r²SCAN predicts that Hf2N2Po (P42/nmc) has a Debye mean of the sound speeds of 2.26 km/s, a highest sound speed in any direction of 5.21 km/s, a lowest sound speed in any direction of 1.43 km/s, an acoustic impedance of a polycrystal of 42.2 MRayl and a least lattice thermal conductivity at 300 K by Cahill's model of 0.61 W/(m K).
r²SCAN gives Y7Li3Ge2S8 (P1) a Debye mean of the sound speeds of 3.52 km/s, a highest sound speed in any direction of 5.61 km/s, a lowest sound speed in any direction of 2.98 km/s, an acoustic impedance of a polycrystal of 20.9 MRayl and a least lattice thermal conductivity at 300 K by Cahill's model of 0.75 W/(m K).
r²SCAN gives Ir2Rh2Si3As (P21/c) (remark: metallic, and in good metals electrons carry most of the heat) a Debye mean of the sound speeds of 3.30 km/s, a highest sound speed in any direction of 6.32 km/s, a lowest sound speed in any direction of 2.37 km/s, an acoustic impedance of a polycrystal of 60.0 MRayl and a least lattice thermal conductivity at 300 K by Cahill's model of 0.95 W/(m K).
r²SCAN predicts that Zr5AuBa24O36 (P-1) has a Debye mean of the sound speeds of 2.74 km/s, a highest sound speed in any direction of 5.47 km/s, a lowest sound speed in any direction of 2.24 km/s, an acoustic impedance of a polycrystal of 28.7 MRayl and a least lattice thermal conductivity at 300 K by Cahill's model of 0.71 W/(m K).
r2SCAN+rVV10 gives SnHfBa3Se4S3 (P63) a Debye mean of the sound speeds of 1.95 km/s, a highest sound speed in any direction of 3.41 km/s, a lowest sound speed in any direction of 1.65 km/s, an acoustic impedance of a polycrystal of 16.0 MRayl and a least lattice thermal conductivity at 300 K by Cahill's model of 0.37 W/(m K).
r2SCAN+rVV10 gives sodium tetratitanate (P-3c1) a Debye mean of the sound speeds of 4.19 km/s, a highest sound speed in any direction of 8.04 km/s, a lowest sound speed in any direction of 3.34 km/s, an acoustic impedance of a polycrystal of 26.6 MRayl and a least lattice thermal conductivity at 300 K by Cahill's model of 1.29 W/(m K).
r²SCAN predicts that Zr5Sc2GeSe14 (P-1) has a Debye mean of the sound speeds of 2.25 km/s, a highest sound speed in any direction of 4.62 km/s, a lowest sound speed in any direction of 1.58 km/s, an acoustic impedance of a polycrystal of 17.6 MRayl and a least lattice thermal conductivity at 300 K by Cahill's model of 0.47 W/(m K).
r²SCAN gives GaCuSeS (I212121) a Debye mean of the sound speeds of 2.93 km/s, a highest sound speed in any direction of 5.31 km/s, a lowest sound speed in any direction of 2.07 km/s, an acoustic impedance of a polycrystal of 25.0 MRayl and a least lattice thermal conductivity at 300 K by Cahill's model of 0.71 W/(m K).
r²SCAN predicts that RbHf3TiN5 (P21/m) has a Debye mean of the sound speeds of 3.63 km/s, a highest sound speed in any direction of 6.45 km/s, a lowest sound speed in any direction of 2.67 km/s, an acoustic impedance of a polycrystal of 54.8 MRayl and a least lattice thermal conductivity at 300 K by Cahill's model of 1.08 W/(m K).
r²SCAN predicts that La4TlKO4Te3 (Cmmm) has a Debye mean of the sound speeds of 1.80 km/s, a highest sound speed in any direction of 4.28 km/s, a lowest sound speed in any direction of 0.93 km/s, an acoustic impedance of a polycrystal of 20.7 MRayl and a least lattice thermal conductivity at 300 K by Cahill's model of 0.43 W/(m K).
r²SCAN predicts that Au5Os4Re5Hf12 (Cmmm) (remark: metallic, and in good metals electrons carry most of the heat) has a Debye mean of the sound speeds of 2.62 km/s, a highest sound speed in any direction of 4.46 km/s, a lowest sound speed in any direction of 2.30 km/s, an acoustic impedance of a polycrystal of 76.1 MRayl and a least lattice thermal conductivity at 300 K by Cahill's model of 0.69 W/(m K).
r²SCAN predicts that TiSiS (P4/nmm) (remark: metallic, and in good metals electrons carry most of the heat) has a Debye mean of the sound speeds of 5.45 km/s, a highest sound speed in any direction of 8.85 km/s, a lowest sound speed in any direction of 4.68 km/s, an acoustic impedance of a polycrystal of 32.8 MRayl and a least lattice thermal conductivity at 300 K by Cahill's model of 1.28 W/(m K).
r²SCAN predicts that W2Ta14CsSi16N40 (Amm2) (remark: metallic, and in good metals electrons carry most of the heat) has a Debye mean of the sound speeds of 1.21 km/s, a highest sound speed in any direction of 8.09 km/s, a lowest sound speed in any direction of 0.54 km/s, an acoustic impedance of a polycrystal of 32.1 MRayl and a least lattice thermal conductivity at 300 K by Cahill's model of 0.89 W/(m K).
r²SCAN predicts that Al4ThC4 (I4/m) has a Debye mean of the sound speeds of 4.91 km/s, a highest sound speed in any direction of 8.36 km/s, a lowest sound speed in any direction of 4.00 km/s, an acoustic impedance of a polycrystal of 43.0 MRayl and a least lattice thermal conductivity at 300 K by Cahill's model of 1.32 W/(m K).
r²SCAN gives BiAgNb6 (Cmcm) (remark: metallic, and in good metals electrons carry most of the heat) a Debye mean of the sound speeds of 1.79 km/s, a highest sound speed in any direction of 4.65 km/s, a lowest sound speed in any direction of 1.03 km/s, an acoustic impedance of a polycrystal of 35.9 MRayl and a least lattice thermal conductivity at 300 K by Cahill's model of 0.52 W/(m K).
r²SCAN predicts that CrZr31O15N33 (P1) has a Debye mean of the sound speeds of 4.55 km/s, a highest sound speed in any direction of 7.81 km/s, a lowest sound speed in any direction of 3.80 km/s, an acoustic impedance of a polycrystal of 43.5 MRayl and a least lattice thermal conductivity at 300 K by Cahill's model of 1.25 W/(m K).